Simulation summary

formula & symmetry & functional & calculated band-gap energy [eV] \\
\hline
HfNbCS & P6$_{3}$mc & GGA-PBEsol & 0.00 \\